With LDA, we obtain for a CuSbP2S6 monolayer with the CuInP2S6 prototype structure (whole-cell coherent switching, frozen lattice) (remark: not checked against measurements) a polarization reversal barrier of 141.08 meV per 10-atom cell.